{"formula": "anatase-type TiO2 with Ge occupying 7 of the Ti sites in 8 formula units", "case": "one quasi-random cell, stress-free, space group P-42m", "xc": "r²SCAN+rVV10", "remark": "not checked against measurements", "mean bond length of Ge [Å]": 1.887, "shortest bond of Ge [Å]": 1.872, "effective coordination number of Ge": 6, "largest displacement of Ge from its ideal site [Å]": 0.03, "mean bond length of Ti [Å]": 1.934, "shortest bond of Ti [Å]": 1.926}